DFT results

At the harmonic transition-state theory on rev-vdW-DF2 level, the reaction Ru(Me-amd)2(CO)2* → Ru(Me-amd)2(CO)* + CO* on Ru(0001) precovered with 5.0 O per nm² (1.59 nm² cell, Me-amd: N,N'-dimethylacetamidinate) (remark: this method missed its lab check on clean surfaces' barriers; may be too fast, as any rise to the separated fragments isn't counted) shows a log10 of the forward rate constant in s⁻¹ at 200 °C of 8.5, a log10 of the forward rate constant in s⁻¹ at 300 °C of 9.4, a log10 of the forward rate constant in s⁻¹ at 400 °C of 9.9 and a log10 of the reactive sticking coefficient at 300 °C, neglecting site blocking by the layer of 0.0. At the harmonic transition-state theory on RPBE//rev-vdW-DF2 level, the reaction CHCHCC(O)CH2CH2CC* → CCHCC(O)CH2CH2CC* + H* on Ir(100) shows a log10 of the forward rate constant in s⁻¹ at 200 °C of 3.4, a log10 of the forward rate constant in s⁻¹ at 300 °C of 5.2, a log10 of the forward rate constant in s⁻¹ at 400 °C of 6.4 and a log10 of the backward rate constant in site⁻¹ s⁻¹ at 300 °C and unit coverages of 6.2. According to harmonic transition-state theory on optB88-vdW//rev-vdW-DF2, the surface step MoO<sub>2</sub>F<sub>2</sub>* + Si* → MoO<sub>2</sub>F* + SiF* on an Mo(110) slab carrying 10.7 preadsorbed Si atoms per nm² (periodic surface cell of 1.12 square nanometres) (remark: the same calculation in rev-vdW-DF2 missed its lab check on clean surfaces' barriers; the surface itself rearranges; an adsorbed state may be short-lived; may be too fast, as any rise to the separated fragments isn't counted) has a base-10 logarithm of the per-site forward rate constant in s⁻¹ at 200 °C and unit coverages of 7.3, a base-10 logarithm of the per-site forward rate constant in s⁻¹ at 300 °C and unit coverages of 8.2 and a base-10 logarithm of the per-site forward rate constant in s⁻¹ at 400 °C and unit coverages of 8.9. At the harmonic transition-state theory on rev-vdW-DF2 level, the reaction Rh(hfac)(CO)2* + O* → Rh(CO)2* + CF3C(O)2CHC(CF3)O* on Rh(211) precovered with 5.6 O per nm² (1.78 nm² cell, hfac: hexafluoroacetylacetonate) (remark: this method missed its lab check on clean surfaces' barriers; the layer rearranges into a higher form than its reference, and a lower one may exist; the barrier may be too low, as DFT didn't follow the whole path; DFT didn't follow the whole path; may be too fast, as any rise to the separated fragments isn't counted) shows a base-10 logarithm of the per-site forward rate constant in s⁻¹ at 200 °C and unit coverages of 0.4, a base-10 logarithm of the per-site forward rate constant in s⁻¹ at 300 °C and unit coverages of 2.4 and a base-10 logarithm of the per-site forward rate constant in s⁻¹ at 400 °C and unit coverages of 3.9.